Calculated properties

| Crystal | Space group | Case | Theory | Remark | Huang Rhys factor (charge +1, from the geometry of charge 0) | Huang Rhys factor (charge 0, from the geometry of charge +1) |
|---|---|---|---|---|---|---|
| alpha-quartz silica | P3221, #154 | defect pair of fluorine in an interstitial position and a hafnium dopant on a silicon site (F_i–Hf_Si), M_tot = 0 μ_B at q = +1, M_tot = 1 μ_B at q = 0, metastable state at q = 0 | r2SCAN | it has rearranged away from the named sites; the same atoms are lower as another defect; one vibration describes it poorly; one charge would lose its carrier to a band; from an extrapolated curve; such values missed their lab check | 53 | 240 |